Calculated properties

[hybrid DFT (HSE06)] monoclinic hafnium oxide (P2_1/c), In dopant on a Hf site adjacent to an In dopant on a Hf site (In_Hf–In_Hf), most favourable atomic arrangement for each defect charge (remark: not checked against measurements): change in formation energy at a hydrostatic volume change of -1.5% (charge 0) = 122 meV, change in formation energy at a hydrostatic volume change of +1.5% (charge 0) = -108 meV, change in formation energy at -2% biaxial strain in the (001) plane (charge 0) = 180 meV, change in formation energy at +2% biaxial strain in the (001) plane (charge 0) = -234 meV, change in formation energy at -1% strain under uniaxial stress along [100] (charge 0) = 54 meV, change in formation energy at +1% strain under uniaxial stress along [100] (charge 0) = -54 meV
[hybrid DFT (HSE06)] argutite (germanium dioxide), W dopant on a Ge site (W_Ge), net magnetization 0 μB (q = +2), 1 μB (q = +1) (remark: such energies were too low in their lab check): vertical emission energy if radiative (electron capture at charge +2) = 1.39 eV, vertical photoionization energy (electron release from charge +1) = 3.13 eV, vertical emission energy if radiative (hole capture at charge +1) = 0.64 eV, vertical photoionization energy (hole release from charge +2) = 2.39 eV
[RPBE//rev-vdW-DF2] Ni(CO)4* → Ni(CO)3* + CO* on N(CH3)2-precovered (2.6 nm⁻²) Ni/Si-terminated NiSi(111), surface cell area 1.16 nm² (remark: the layer rearranges into a higher form than its reference, and a lower one may exist; any barrier to entering the layer is left out): energy of the transition state relative to the gas-phase reactant = 2.10 eV
[PBEsol on r2SCAN geometries] orthorhombic dinickel silicide (Pnma), vacancy-mediated Mg diffusion, substitutional on the Ni site, paired with a Ni vacancy, b < a < c setting, chemical potentials limited by the elemental phases or spontaneous vacancy formation, competing compounds neglected (remark: the same calculation in r2SCAN missed its lab check; diffusion in real samples may be far faster): activation energy of diffusion with equilibrium vacancies (Ni-rich) = 2.52 eV, activation energy of diffusion with equilibrium vacancies (Si-rich) = 1.59 eV
[ωB97M-V/SMD//B3LYP-D4] OH⁻-induced splitting of the Al–O bond in a water-solvated aluminum silicate cluster (Al(OH)2(H2O)-OSi(OH)3), 1 M etchant, +3 explicit H2O, hydrolytic cleavage (remark: this method missed its lab check; the change with temperature is unreliable; the metal has fewer neighbors than in many solids, so may react far more easily than its film; the metal may hold too few waters; ωB97M-V's barriers on metals are below measured ones; forms with a further bridge, which can be much lower, were left out): Gibbs energy barrier at 80 °C (largest rise from the reactants or any minimum reached first) = 52.9 kJ/mol, log10 of the Eyring rate per bond in s⁻¹ (80 °C, 1 mol/L of etchant) = 5.0
[HSE06 on r2SCAN geometries] amorphous phase of In-Ga-Zn-O with 1:3:6 cation stoichiometry, O atom (bonded to 2 In, 1 Ga and 1 Zn; 2.82 Å from the defect) at an O vacancy with one H 2.4 Å away (charge -1; as H on metal; the missing O was bonded to 2 In, 1 Ga and 1 Zn; the metals nearest to the vacant site are In at 1.7 Å, Ga at 1.9 Å, Zn at 2.3 Å, In at 2.6 Å and Zn at 3.4 Å) (remark: such values missed their lab check; a learned potential made the glass; it may ionize in a larger cell; metals trap two of the electrons, and in HSE06 such forms are almost never as stable as charge +1): quadrupole coupling C_Q of ¹⁷O = -2.16 MHz
[PBEsol on r2SCAN geometries] interstitially incorporated Rh in amorphous GeSe, EF at midgap (remark: not checked against measurements; a learned potential made the glass): most stable charge state = 1 e
[r2SCAN+rVV10 on rev-vdW-DF2 geometries] pristine m-ZrO2(001), ordered monolayer of the phosphonic acid C10H6F17O3P (R-PO(OH)2 → RPO3H* + H*, R = 1H,1H,2H,2H-perfluorodecyl, H* on a surface anion) (remark: not checked against measurements; the surface may rebuild to a lower form; a small difference, which magnifies errors; at one density or more, protons moved, so the layer isn't quite the equation's product; at one density or more, includes a rearrangement of the surface): reaction energy per added molecule (on going from 2.48 to 3.73 per nm², negative if favourable) = -3.6 eV